Calculated properties

When Au5GeBi2 (#8) is calculated with DFT-r2SCAN, the Bi 6s orbital occupancy per atom is 2.0, the barycentre of the filled part of the Bi 6s band referenced to the Fermi energy is -11.03 eV, the Bi 6p orbital occupancy per atom is 3.1 and the barycentre of the filled part of the Bi 6p band referenced to the Fermi energy is -3.51 eV.
We ran r²SCAN+rVV10 on cotunnite-type barium iodide and found that its VB1–VB2 splitting is 0.00 eV.
We ran DFT-r2SCAN on CuNi6Co (#123) and found that its theoretical band gap is 0.00 eV.
We ran DFT-HSE06 on Sn5Rb6I6F10 (#12) and found that its theoretical band gap is 2.15 eV.
We ran DFT-r2SCAN on Al8Au4LaGe (#139) and found that its reflectance dip wavelength is 660 nm and its reflectance at the dip is 42 %.
When Co9Ge4B2 (#121) is calculated with DFT-r2SCAN, the germanium site moment is -0.03 Bohr magnetons and the boron site moment is -0.05 Bohr magnetons.
We ran DFT-HSE06 on GeSiON2 (#8) and found that its theoretical lowest direct bandgap is 5.26 eV and its theoretical SOC-corrected band gap is 5.26 eV.
We ran DFT-r2SCAN on ZrInMnSe3 (#63) and found that its d(log moment)/d(log volume) is 0.11 and its bulk modulus is 28.9 GPa.